Computed values

NaSiO(OH)3 (space group P6_3) / r²SCAN+rVV10 / V/N 9.5 Å³ per atom